Computed values

## SrRhAl4Si2 in P4/mmm
PET-OMat-S (machine-learned potential) results
formation enthalpy: -0.54 eV per atom